{"compound": "ThVB4", "space_group": "Cmmm", "method": "r²SCAN+rVV10", "highest magnetic moment on any atom [Bohr magnetons]": 0.97, "spontaneous magnetization [T]": 0.00, "magnitude of the spin polarisation P at the Fermi energy [%]": 0.0, "energy by which FM order is favored over the best competing order [meV per magnetic atom]": -53}
{"compound": "orthorhombic BaDy2CoO5", "space_group": "Immm, orthorhombic", "method": "DFT-PBE", "remark": "4f moments left out", "highest magnetic moment on any atom [Bohr magnetons]": 1.97, "spontaneous magnetization [T]": 0.00, "magnitude of the spin polarisation P at the Fermi energy [%]": 0.0, "energy by which FM order is favored over the best competing order [meV per magnetic atom]": -5}